crystal  system  method  remark  E(segregated defect) − E(same defect in bulk Si) [eV]
diffusion of the pair of substitutional As and a vacancy on Si sites along the Σ5 (310)[001] symmetric tilt grain boundary in diamond-cubic Si  charge state q = 0  DFT-PBEsol  not checked against measurements  -0.83